Simulation summary

Calculations on the ligand-exchange pathway from BCl3 + Si2H6 to BHCl2 + SiH3SiH2Cl in the gas phase with r2SCAN-D4//ωB97X-D3(BJ) (remark: not checked against measurements) yield a heat of reaction ΔH at 298 K of -8.4 kJ mol⁻¹.
With PBE0-D3(BJ)//ωB97X-D3(BJ), we obtain for the gas-phase abstraction Rh(acac)3 + H → Rh(CH3C(O)CHC(CH2)O)(acac)2 + H2 (acac: acetylacetonate) (remark: the same calculation in ωB97M-V missed its lab check on transition metals' reaction enthalpies) a heat of reaction ΔH at 298 K of -34.5 kJ mol⁻¹.